LDA gives Y substituting for Cr in Cr [Im-3m] (1 in 32) a density of states within about 0.4 eV of the Fermi level of 0.759 states/eV per atom.
r2SCAN gives AsBaTl [P3m1] a mean electron effective mass of 0.32 electron masses.
r2SCAN gives the (11-20) surface of Ti3Pt2NiSi3 [P3m1] (4.1 Å film) an ionization potential of 4.12 eV.
PBEsol predicts that SSe4Sn4 [Cm] has a formation energy of -0.39 eV per atom.